DFT results

## Au8Zn2Mg [C2/m]
DFT (PBEsol) results
B0: 145 GPa

## tetragonal SnZn3Se2Te2 [P4/mmm, #123]
mBEEF results
remark: doubtful: it includes the strain energy of another functional's geometry
formation energy: -0.2 eV/atom

## tetragonal Al5PtCo4 [P4/mmm, #123]
DFT-LDA results
remark: doubtful: it includes the strain energy of another functional's geometry
formation energy: -0.7 eV/atom

## hexagonal InPtTi [P-62m, #189]
MACE-MPA-0 (machine-learned potential) results
formation energy: -0.6 eV/atom